rutile TiO2 with 1 Sc for Ti and 1 Cl for O in 8 formula units, lowest arrangement found, stress-free, space group Cm, the ideal rutile cell's axes a ≤ b
functional: LDA
remark: not checked against measurements
unit-cell edge length a: 4.648 Å
cell length b: 4.656 Å
c lattice parameter: 2.993 Å
volume per formula unit: 32.33 Å³
maximum deviation of the cell angles from 90°: 3.4 °

wurtzite GaN, Va(Ga)-O(N), in the q = -2 charge state
functional: r²SCAN
remark: such values missed their lab check
initial-state N 1s core-level binding-energy shift relative to the perfect crystal, averaged over 3 atoms 2.7 Å from the defect center: -2.21 eV
initial-state N 1s core-level binding-energy shift relative to the perfect crystal, averaged over 2 atoms 3.7 Å from the defect center: -0.49 eV
initial-state N 1s core-level binding-energy shift relative to the perfect crystal, averaged over 2 atoms 3.9 Å from the defect center: -0.53 eV

Ru(0001) slab with an ordered (2×2) overlayer of O adatoms in threefold hcp positions (¼ monolayer), surface Ru atom (bonded to H, O and 9 Ru; 1.1 Å below the adsorbate-free surface's top heavy atom; one of 3 alike) beside reacted SiH(NMe2)3 (split into C6H18N3Si (on O) and H (on Ru)), at a coverage of 0.99/nm²
functional: r²SCAN on r²SCAN+rVV10 geometries
remark: other products may be lower
Bader charge on Ru in the ground state: 0.28 e
Bader charge on Ru in the core-hole state, including the charge of the hole: -0.04 e
range (max − min) of Ru 3d5/2 shifts over like atoms in the initial-state approximation: 0.21 eV

(0001) face of beta-Si3N4 bearing 6.0 NH2 and 6.0 NH species per square nanometre, Cl atom (in Cl4W; bonded to W; one of 4 alike) of the adsorbed product of the step N-H* + WCl5 → N-WCl4* + HCl, at a coverage of 0.67/nm²
functional: r²SCAN+rVV10
remark: the product may have lower forms
Cl–W bond length: 2.34 Å
z coordinate relative to the highest non-hydrogen atom of the slab without adsorbate: 2.2 Å

ZB GaAs, P(i), charge state +1, free-carrier scattering neglected, defect concentration 1 × 10²⁰ cm⁻³
functional: r²SCAN + T-matrix and Boltzmann transport
remark: this method missed its lab check on dopants that give free carriers; the defect's scattering is probably a little low
defect contribution to the mean phonon scattering rate at 0.5 THz: 0.44 ns⁻¹
defect contribution to the mean phonon scattering rate at 1 THz: 21 ns⁻¹
defect contribution to the mean phonon scattering rate at 1.5 THz: 87 ns⁻¹
defect contribution to the mean phonon scattering rate at 2 THz: 78 ns⁻¹
defect contribution to the mean phonon scattering rate at 3 THz: 69 ns⁻¹
defect contribution to the mean phonon scattering rate at 4 THz: 50 ns⁻¹

bare Si(100), with buckled dimers (p(2×2)), one impact of a neutral 25 eV He atom, incident along the normal, on a line that passes 1.79 Å from Si at the top and 0.84 Å from Si 1.4 Å below the top, slab at 0 K, depths below the host's highest atom, negative above it
functional: r²SCAN molecular dynamics
remark: one trajectory, not a mean
kinetic energy (KE) of the substrate atoms at a simulation time of 0.4 fs: 0.00 eV
kinetic energy (KE) of the substrate atoms at a simulation time of 2.3 fs: 0.00 eV
kinetic energy (KE) of the substrate atoms at a simulation time of 4.1 fs: 0.00 eV
kinetic energy (KE) of the substrate atoms at a simulation time of 6.1 fs: 0.01 eV
kinetic energy (KE) of the substrate atoms at a simulation time of 8.1 fs: 0.04 eV
kinetic energy (KE) of the substrate atoms at a simulation time of 10.1 fs: 0.18 eV

amorphous SiO2 with 4.1 Si-CH3 per nm², C atom (bonded to 3 H and O; C-O 1.42 Å; one of 2 alike) of intact adsorbed Hf(OMe)4, coverage 0.69 per nm²
functional: r²SCAN ΔSCF on r²SCAN+rVV10 geometries
remark: not checked against measurements; one small patch, and a learned potential made the glass
C 1s BE shift referenced to C with 3 H and one O as bonded neighbours in Hf(OMe)4 vapour: -1.22 eV
initial-state part of the C 1s shift (relative to C bonded to 3 H and O in gaseous Hf(OMe)4): 0.02 eV
final-state (screening) part of the C 1s shift (relative to C bonded to 3 H and O in gaseous Hf(OMe)4): -1.24 eV

the aqueous conversion of [NiCl3(OH)(H2O)]²⁻ (distorted trigonal bipyramidal, triplet) to [NiCl3(OH)]²⁻ (tetrahedral, triplet), balanced by liquid water
functional: ωB97M-V/SMD//B3LYP-D4 with no outer waters
remark: not checked against measurements; a species may have a lower form
standard Gibbs energy change at 25 °C: -12.4 kJ mol⁻¹

gas-phase dissociation IrCp(NCMe) → Ir(NCMe) + Cp, NCMe: acetonitrile
functional: PBE0-D3(BJ)//ωB97X-D3(BJ)
remark: not checked against measurements
BDE at 0 K: 3.50 eV

loss of one H atom from adsorbed CH2CHCH2 to the Ni/Si-terminated NiSi(111) surface, leaving CH2CHCH* and H*
functional: r²SCAN+rVV10//rev-vdW-DF2
remark: the same calculation in rev-vdW-DF2 missed its lab check; the barrier may be too low, as DFT didn't follow the whole path
transition-state energy relative to the adsorbed reactant: 1.34 eV

electron-induced breakup of a free Sn(NH2) molecule into atomic tin, the NH2⁺ cation and 2 outgoing electrons
functional: PBE0-D3(BJ)//ωB97X-D3(BJ)
remark: not checked against measurements; an atom's spin-orbit lowering may be too small
thermochemical threshold Eth(0 K): 14.07 eV

gaseous Ni(O)H, name: hydridooxonickel
functional: ωB97M-V//ωB97X-D3(BJ)
remark: a ground state's spin is unsure
E(cation//rearranged cation) − E(cation//neutral): -4.66 eV
anion relaxation energy (E_relaxed − E_neutral geometry): -0.13 eV

gaseous AlH3(NHMe2)⁺, doublet, cation of: (dimethylamine)trihydridoaluminium
functional: ωB97X-D3(BJ)
largest ∠H–Al–N: 114 °

C-type Dy2O3, Cu(i)
functional: DD-RSH-CAM
remark: a lower state may be missing; the carriers may be the host's own; a further charge may be stable; this method missed its lab check
highest stable defect charge state: 3 e

Li2AgAl [F-43m], (111) top surface, current along [10-1], single crystal with fully diffuse surfaces
functional: r²SCAN + a Boltzmann size-effect model
remark: not checked against measurements; its bulk resistivity comes from a calculation that missed its lab check
thin-film resistivity at 295 K and 5 nm thickness: 15.7 μΩ·cm
thin-film resistivity at 295 K and 10 nm thickness: 11.2 μΩ·cm
thin-film resistivity at 295 K and 20 nm thickness: 8.78 μΩ·cm

gas-phase reaction WO2F2⁻ → WOF2⁻ + O
functional: ωB97M-V//ωB97X-D3(BJ)
remark: not checked against measurements
dissociation energy D_0: 7.13 eV

amorphous InGaZnO_x (In/Ga/Zn molar ratio 1/4/1), O atom (bonded to 1 In and 2 Ga; 3.53 Å from the defect) at an O vacancy (charge +2; the missing O was bonded to 1 In and 2 Ga; nearest metals Ga at 1.7 Å, Ga at 2.1 Å, In at 2.8 Å, Zn at 3.0 Å and Ga at 3.4 Å)
functional: r²SCAN
remark: such values missed their lab check; a learned potential made the glass
nuclear quadrupole coupling constant C_Q of ¹⁷O: 4.33 MHz
electric-field-gradient (EFG) asymmetry η: 0.63

AlH2(N(CH3)3) surface species on Al/Ir-terminated IrAl(110)
functional: optB88-vdW//rev-vdW-DF2
remark: the same calculation in rev-vdW-DF2 missed its lab check; a bond is so stretched that an adsorbate may be little more than its pieces; some starts fell apart, so it may be short-lived
formation energy w.r.t. Al(s) + CH4(g) + NH3(g) + H2(g): -0.67 eV

amorphous HfO2 with 6.7 OH per nm², reaction O-H* + Hf(MeCp)2Me2 → O-Hf(MeCp)2Me* + CH4 (Hf(MeCp)2Me2 = dimethylbis(methylcyclopentadienyl)hafnium) at a full inhibitor layer of aniline (bound by aniline + OH* → C6H6N* + H2O; 4.2 per nm²), 1.19 nm² cell
functional: HSE06-D3(BJ)//r²SCAN+rVV10
remark: not checked against measurements; from a constrained structure, not a true saddle; one patch of a glass that a learned potential made
TS energy relative to separated reactants: 4.44 eV
shift of the transition-state energy by the inhibitor, inhibited less uninhibited surface, each at its best site: 5.06 eV

In-Ga-O in the amorphous phase (In:Ga at. ratio 1:5), O atom (bonded to 3 Ga; 3.88 Å from the defect) at interstitial H (charge -1; as H on metal; nearest metals Ga at 1.6 Å, Ga at 2.0 Å, Ga at 2.4 Å, In at 3.1 Å and Ga at 3.2 Å)
functional: r²SCAN
remark: not checked against measurements; a learned potential made the glass; usually not the lowest form at this charge; without the cell's charged background, about 0.2 eV higher per unit of positive charge; with the core hole its sign may differ
initial-state oxygen 1s core-electron binding energy minus its mean value in the film without defects: -0.11 eV
O 1s binding energy shift in the initial-state approximation, relative to the same atom without the defect: -0.06 eV

regular In-O bond near the a-Al2O3/a-InGaZnO4 interface, 2.0 Å into the amorphous InGaZnO4 from interface 1, total charge 0, reaction: In-O + H2 → In-H + H-O
functional: HSE06
remark: one path at one site in one model; the bonds that change differ from those named; an end point may not be fully relaxed; not checked against measurements
forward barrier height: 0.71 eV
energy of the transition state relative to the final state: 1.45 eV
energy change of the reaction (products minus reactants): -0.74 eV

low-density a-InGaZnO4 (ρ = 5.53 g/cm³), In atom (bonded to 6 O; 3.85 Å from the defect) at an O vacancy holding one H (charge -1; as H on metal; the missing O was bonded to 1 In and 2 Ga; nearest metals Ga at 1.6 Å, In at 2.3 Å, Ga at 2.6 Å, Zn at 3.5 Å and Ga at 3.5 Å)
functional: LAK on r²SCAN geometries
remark: such values missed their lab check, which had only other elements; a learned potential made the glass; metals trap two of the electrons, and in HSE06 such forms are almost never as stable as charge +1; includes a lasting rearrangement of the glass
QCC C_Q for In-115: -82 MHz

gas-phase reaction Nb(NtBu)F3 → Nb(NtBu)F2 + F
functional: PBE0-D3(BJ)
remark: not checked against measurements
BDE at 298 K: 589.1 kJ mol⁻¹
entropy of reaction, ΔS_rxn (T = 298 K, P = 1 bar): 156 J/(mol K)

bare rutile TiO2(110), reaction Ti(CH3COO)* + CH3COOH(g) → Ti(CH3COO)2* + H* (on O) at a top Ti atom (originally bonded to 5 O), 1.15 nm² cell
functional: r²SCAN+rVV10
remark: not checked against measurements; a state may be metastable; sensitive to the slab's thickness
ΔE_rxn for the ligand-uptake step: -0.87 eV